Simulation summary

crystal & space group & method & remark & result \\
\hline
Ca$_{3}$PtO$_{4}$ & I4/mmm & PBEsol & without LO-TO splitting & highest phonon wavenumber at q = 0 (without LO–TO splitting) 735 cm-1 \\
Ga$_{2}$AlBAs$_{4}$ & R3m & PBEsol & - & volume 20.4 Å^3/atom \\